Simulation summary

CdZn2S3 (I-4m2), +2.25% biaxial strain in the (001) plane, other dimensions held
functional: r²SCAN
me*: 0.17 m₀

Al₆PAs₂Sb₃ (P3m1)
functional: v2-sregTM
me*: 0.17 m₀

BaSr2Bi2 (P-3m1)
functional: GLLB-SC
me*: 0.42 m₀

PbZn₃Se₂Te₂ (Cm)
functional: GLLB-SC
me*: 0.17 m₀

LuFClI (R3m)
functional: r2SCAN+D3(BJ)
me*: 0.77 m₀

AsSeCl (R3m)
functional: r2SCAN+D3(BJ)
me*: 0.29 m₀

ordered Mg₀.₅Cd₀.₂₅Zn₀.₂₅S (Cm)
functional: vdW-DF-C09
me*: 0.20 m₀

ordered CsNa₀.₅Li₀.₅ZnSe₂ (C222)
functional: optB88-vdW
me*: 0.19 m₀